According to r2SCAN+SOC, In2Au2Sn (P-3m1) has an average DOS within approximately ±0.4 eV of the Fermi level of 0.407 states/eV per atom.
According to HSE03, CaTi2Ga4 intermetallic (No. 139) has an average DOS within approximately ±0.4 eV of the Fermi level of 0.606 states/eV per atom.
According to HSE06 hybrid DFT, a N atom occupying a B lattice site (next to 5 B and 1 C) in rhombohedral B13C2 (1 out of 52) has an average DOS within approximately ±0.4 eV of the Fermi level of 0.120 states/eV per atom.
According to rev-vdW-DF2, TiWPt2Al4 intermetallic (No. 25) has an average DOS within approximately ±0.4 eV of the Fermi level of 0.552 states/eV per atom.
At the WC level, a N atom occupying an O lattice site (site 1 of 2) in paramelaconite (Cu4O3) (doped with 16.7% nitrogen) shows an average DOS within approximately ±0.4 eV of the Fermi level of 0.404 states/eV per atom, a total magnetization of the cell of 0.001 μB and a largest on-site spin moment of 0.000 μB.
According to DFT (PBEsol), an Al atom occupying a Zn lattice site in Pd9Cu2Zn intermetallic (No. 123) (1 out of 4) has an average DOS within approximately ±0.4 eV of the Fermi level of 0.900 states/eV per atom.
At the r2SCAN meta-GGA level, a neutral missing In atom (5-fold site) in CaPd2In7 intermetallic (No. 139) (30-atom supercell) shows an average DOS within approximately ±0.4 eV of the Fermi level of 0.390 states/eV per atom.
According to DFT (PBEsol), Br substituting for Se (next to 3 Cr and 1 In) in InCr4CoSe8 (I-4m2) (1 in 16) has an average DOS within approximately ±0.4 eV of the Fermi level of 0.446 states/eV per atom, a spin polarisation near the Fermi level of 76.27 %, a total magnetization of the cell of 20.43 μB and a largest on-site spin moment of 2.996 μB.
At the DFT-LDA level, Ni2Pd3AuZn6 intermetallic (No. 107) (remark: doubtful) shows an average DOS within approximately ±0.4 eV of the Fermi level of 0.293 states/eV per atom.
At the HSE06 hybrid DFT level, MgAg4Al2 intermetallic (No. 166) shows an average DOS within approximately ±0.4 eV of the Fermi level of 0.227 states/eV per atom.
At the r2SCAN+rVV10 level, a neutral In antisite on the Au site in Pd2Au3AgIn3 intermetallic (No. 189) (27-atom supercell) shows an average DOS within approximately ±0.4 eV of the Fermi level of 0.305 states/eV per atom.
According to SCAN+rVV10, a neutral missing Si atom (site 3 of 5) in MoSi5C6 (No. 156) (48-atom supercell) has an average DOS within approximately ±0.4 eV of the Fermi level of 0.194 states/eV per atom.
According to HISS, a Tl atom occupying an In lattice site (3-fold site) in Ba2AgIn2 intermetallic (No. 12) (1 out of 12) has an average DOS within approximately ±0.4 eV of the Fermi level of 0.452 states/eV per atom.
At the DFT-LDA level, a Mo atom occupying a Pt lattice site in platinum telluride (PtTe) (No. 166) (1 out of 14) shows an average DOS within approximately ±0.4 eV of the Fermi level of 0.481 states/eV per atom.
According to HSEsol, a neutral Ga antisite on the Rh site (6-fold site) in rhodium gallium sulfide (Rh5GaS8) (No. 22) (28-atom supercell) has an average DOS within approximately ±0.4 eV of the Fermi level of 0.174 states/eV per atom.
At the HSE06 hybrid DFT level, O substituting for S (site 1 of 2) in Sc6Ge2PS3 (P-1) (1 in 9) shows an average DOS within approximately ±0.4 eV of the Fermi level of 0.187 states/eV per atom.
According to DFT (PBEsol), a La atom occupying a Ba lattice site in Ba2SrGa intermetallic (No. 123) (1 out of 16) has an average DOS within approximately ±0.4 eV of the Fermi level of 1.067 states/eV per atom.
At the HSE06 hybrid DFT level, a neutral missing N atom (5-fold site) in scandium zirconium nitride (ScZr6N8) (No. 225) (30-atom supercell) shows an average DOS within approximately ±0.4 eV of the Fermi level of 0.154 states/eV per atom.
At the DFT (PBEsol) level, CaPbCu2As2F2 (No. 74) shows an average DOS within approximately ±0.4 eV of the Fermi level of 0.373 states/eV per atom, a highest phonon frequency at q = 0 for the cell used in the calculation of 361.4 cm⁻¹ and an energy relative to the composition-weighted average of CaCuAsF and PbCuAsF in their P4/nmm forms of -3.404 meV per atom.
At the optB86b-vdW level, a neutral Ni antisite on the Si site (site 7 of 8) in titanium platinum nickel silicide (Ti6PtNiSi8) (No. 6) (32-atom supercell) shows an average DOS within approximately ±0.4 eV of the Fermi level of 0.626 states/eV per atom.
At the r2SCAN meta-GGA level, Ti2NbAl9 (I4/mmm) shows an average DOS within approximately ±0.4 eV of the Fermi level of 0.334 states/eV per atom.
At the HSE06 hybrid DFT level, Pd2AgSe4 (Fd-3m) shows an average DOS within approximately ±0.4 eV of the Fermi level of 0.430 states/eV per atom.
At the r2SCAN meta-GGA level, a neutral Zr-on-Al antisite in Zr3CoPtNiAl3 (P3) (27-atom cell) shows an average DOS within approximately ±0.4 eV of the Fermi level of 0.520 states/eV per atom.
According to HSE06 hybrid DFT, a Ti atom occupying a Sc lattice site (next to 1 As, 3 P and 2 S) in Sc6As2P3S (No. 2) (1 out of 18) has an average DOS within approximately ±0.4 eV of the Fermi level of 0.193 states/eV per atom.
At the r2SCAN meta-GGA level, a neutral missing Pt atom (next to 7 Mg, 1 Mn and 4 Pt) in Mg5MnPt6 intermetallic (No. 71) (24-atom supercell) shows an average DOS within approximately ±0.4 eV of the Fermi level of 0.260 states/eV per atom, a spin polarisation near the Fermi level of -8.40 %, a total magnetization of the cell of 9.038 μB and a largest on-site spin moment of 4.226 μB.
At the DFT (PBEsol) level, PuPd2Si2 (Fmmm) shows an average DOS within approximately ±0.4 eV of the Fermi level of 1.685 states/eV per atom and a largest on-site spin moment of 4.847 μB.
According to MVS, a neutral Ca interstitial in inverse perovskite Ca3TlN (40-atom supercell) has an average DOS within approximately ±0.4 eV of the Fermi level of 0.565 states/eV per atom.
At the DFT-LDA level, V6IrAu intermetallic (No. 200) shows an average DOS within approximately ±0.4 eV of the Fermi level of 1.094 states/eV per atom.
At the DFT-LDA level, a Fe atom occupying a Co lattice site in YCoAl5 intermetallic (No. 123) (doped with 25% iron) shows an average DOS within approximately ±0.4 eV of the Fermi level of 0.329 states/eV per atom.
At the DFT-LDA level, 4H(b)-tantalum diselenide shows an average DOS within approximately ±0.4 eV of the Fermi level of 0.572 states/eV per atom.
At the r2SCAN-L level, a neutral Zr vacancy (17-fold site) in Zr5BSn3 (P63/mcm) (36-atom cell) shows an average DOS within approximately ±0.4 eV of the Fermi level of 0.646 states/eV per atom.
According to r2SCAN meta-GGA, a Pd atom occupying a Rh lattice site (9-fold site) in YRh4Ga6 intermetallic (No. 187) (1 out of 12) has an average DOS within approximately ±0.4 eV of the Fermi level of 0.367 states/eV per atom.